Computed values

a (001) superlattice of rutile TiO2 and GeO2, 3 and 3 cation planes in turn, stress-free | r2SCAN+rVV10 (remark: not checked against measurements) | energy with respect to 0.5 rutile TiO2 + 0.5 rutile GeO2: 96.8 meV per formula unit